DFT results

ωB97M-V/SMD//B3LYP-D4 with no outer waters run on aqueous [CoCl4(H2O)2]⁻, octahedral, singlet (remark: a closed shell was kept, though an open one is lower; a structure keeps a stray imaginary mode) finished: lowest Co–Cl bond order (Wiberg) = 0.44, Co–Cl Wiberg bond index (highest value) = 0.55, Wiberg bond index for Co–O(aqua) = 0.25
ωB97M-V/SMD//B3LYP-D4 with no outer waters run on [CoCl2(H2O)4](aq), oct., spin mult. 4 finished: lowest Co–Cl bond order (Wiberg) = 0.23, Co–Cl Wiberg bond index (highest value) = 0.27, lowest Co–OH2 Wiberg bond index = 0.14, maximum Co–OH₂ Wiberg bond index = 0.15